CaNiSi$_2$ (001) surface (Cmcm), 7.8 Å thick by LDA → DOS near E$_F$ (about ±0.2 eV) 0.527 states/eV per atom
trirutile Ta$_2$VO$_6$, Co dopant on a Ta site (Co$_{\mathrm{Ta}}$), 1 out of 8 by r2SCAN-L (remark: not the ground state) → calculated highest occupied to lowest unoccupied eigenvalue gap 0.000 eV
Pt3Ag2 (I4/mmm), (110) surface, 3.9 Å film by TASK (remark: doubtful) → DOS near E$_F$ (about ±0.2 eV) 0.974 states/eV per atom
strontium pyroniobate (110) surface (C2/m), 16.9 Å thick by rMS-RPBEl (remark: doubtful: it includes the strain energy of another functional's geometry) → surface energy per unit area 0.34 J/m²
CrAsSe (Pca2$_1$), neutral Se monovacancy (VSe), 24-atom supercell by PBEsol → mean radial displacement of the defect's first coordination shell (positive outward) 0.022 Å, maximum host-atom displacement 0.071 Å
B1 hafnium monocarbide, Al dopant on a Hf site (AlHf), 1 out of 16 by r2SCAN → DOS near E$_F$ (about ±0.4 eV) 0.173 states/eV per atom
GaAlNP (P-4m2), Sn substituting for Al, 1 in 8 by PBEsol → DOS near E$_F$ (about ±0.4 eV) 0.071 states/eV per atom
BeGeAs$_2$ (110) surface (I-42d), 3.8 Å thick by PBEsol → EA 4.45 eV
CsKNaI$_3$ (C2/m) by MACE-MPA-0 (machine-learned potential) → mean atomic volume 46.3 Å^3/atom
Ta2Co3Si (P63/mmc), Ga substituting for Si, 1 in 6 by PBEsol → DOS near E$_F$ (about ±0.4 eV) 1.020 states/eV per atom
Y$_2$Ge$_2$Bi (P4/mbm) by r2SCAN → DOS near E$_F$ (about ±0.4 eV) 0.507 states/eV per atom
Cu$_2$MnGaSe$_4$ (I-42m), Zn dopant on a Ga site (ZnGa), 1 out of 4 by PBEsol+DMFT → max. long-lived d moment (PM state) 4.214 μB, largest instantaneous d-shell magnetic moment 4.293 μB
vanadium disilicide (P3$_2$12), Pb dopant on a vanadium site (Pb$_{\mathrm{V}}$), 1 out of 9 by AM05 (remark: doubtful: it includes the strain energy of another functional's geometry) → energy of substitution 7.15 eV
Ba$_2$CrO$_3$F (100) surface (P4/nmm), 9.8 Å thick by HSE06 → EA 1.14 eV
T′-phase lanthanum copper oxide, Se dopant on a Cu site (SeCu), 1 out of 5 by vdW-DF-C09 (remark: doubtful: it includes the strain energy of another functional's geometry) → energy of substitution 0.51 eV
MgTaN$_2$ (I4$_1$/amd), C dopant on a N site (CN), 1 out of 16 by r2SCAN → cell parameter a 4.303 Å, lattice constant c 8.857 Å, average of the 6 shortest interatomic distances from the doping site 2.149 Å, volume change per atom 0.854 %